Calculated properties

LDA gives InGaS2Se (Cm) (remark: doubtful: the gap is so narrow that the bands may be crossed or inverted) a computed direct gap E_g,dir of 0.215 eV.
LAK gives the (110) surface of BeSiSb2 (I-42d) (8.2 Å film) a computed direct gap E_g,dir of 0.872 eV.